DFT results

Calculations on an isolated system of one neutral manganese atom and one neutral copper atom (lowest electronic state found, head-on collision, by centre-of-mass energy) with scalar-relativistic ωB97M-V (remark: not checked against measurements) yield a distance of closest approach (at 1 eV) of 1.844 Å, a distance of closest approach (at 3 eV) of 1.691 Å, a distance of closest approach (at 10 eV) of 1.456 Å, a distance of closest approach (at 30 eV) of 1.210 Å, a distance of closest approach (at 100 eV) of 0.945 Å and a distance of closest approach (at 300 eV) of 0.724 Å.